ωB97M-V//r²SCAN+rVV10 run on GaF3 in the amorphous phase, reaction Ga(HCOO)* + 2 F* → Ga vacancy + GaF2(HCOO)(g) at a top Ga atom (originally bonded to 5 F), 1.39 nm² cell (remark: not checked against measurements; one site of one small amorphous model) finished: ΔE_des of the etch product = 2.97 eV
RPBE//r²SCAN+rVV10 run on m-HfO2(-111) fluorinated to 18.3 F per nm², reaction Hf(NMe3)* + 4 F* → Hf vacancy + HfF4(NMe3)(g) at a top Hf atom (originally bonded to 6 F; already out on the surface, 6.3 Å from its lattice site), in a rebuilt form of the surface, 1.31 nm² cell (remark: not checked against measurements; the surface has many rebuilt forms, and lower ones may exist; the surface is metastable, as it has a lower form) finished: ΔE_des of the etch product = 0.60 eV
HSE06-D3(BJ)//r²SCAN+rVV10 run on rutile-structured SnO2(110) after surface fluorination to 9.3 F/nm², reaction SnBr* + 3 F* → Sn vacancy + SnF3Br(g) at a top Sn atom (originally bonded to 5 O and 1 F), 1.29 nm² cell (remark: not checked against measurements; sensitive to the slab's thickness) finished: ΔE_des of the etch product = 5.60 eV